Sr5As4 (110) (space group Cmce), outermost layer half a layer of Sr, subsurface Sr and As by r2SCAN+rVV10 -> mean tensile surface stress (τ11 + τ22)/2 0.9 N/m
RbO3 (space group P21/c), (001) surface, ending in O over O and Rb by r²SCAN -> mean tensile surface stress (τ11 + τ22)/2 0.2 N/m
ErPdTl (10-10) (space group P-62m), outermost layer half a layer of ErPdTl, subsurface Tl by r²SCAN -> mean tensile surface stress (τ11 + τ22)/2 0.7 N/m
USbTe (001) (space group P4/nmm), outermost layer Te, subsurface U by r2SCAN+rVV10 -> mean tensile surface stress (τ11 + τ22)/2 1.8 N/m
Sc3RuSi3 (space group Pnma), (001) surface, ending in Si over Sc by r²SCAN -> mean tensile surface stress (τ11 + τ22)/2 -0.5 N/m
B33 HfPt (010), outermost layer Pt, subsurface Hf by r²SCAN -> mean tensile surface stress (τ11 + τ22)/2 0.9 N/m
AgInGa4Te8 (100) (space group C2), outermost layer Te (out of GaTe2), subsurface GaTe (out of GaTe2) and Te by r2SCAN+rVV10 -> mean tensile surface stress (τ11 + τ22)/2 0.4 N/m
EuC2 (europium dicarbide) (space group I4/mmm), (001) facet, outermost layer C, subsurface Eu by r²SCAN -> mean tensile surface stress (τ11 + τ22)/2 0.7 N/m
Ba2TaO4 (001) (space group I4/mmm), outermost layer BaO, subsurface TaO2 by r²SCAN -> mean tensile surface stress (τ11 + τ22)/2 1.2 N/m
MnN (manganese mononitride) (space group Pmmn), (001) facet, outermost layer Mn, subsurface N by r²SCAN -> mean tensile surface stress (τ11 + τ22)/2 -0.4 N/m
Ba4InIr3O12 (110) (space group C2/m), outermost layer half a layer of In, subsurface Ba, O, 2 O, BaO and 2 O by r²SCAN -> mean tensile surface stress (τ11 + τ22)/2 0.6 N/m
Pb2O3 (lead sesquioxide) (space group P21/c), (10-1) facet, outermost layer O, subsurface O and O by r²SCAN -> mean tensile surface stress (τ11 + τ22)/2 -0.3 N/m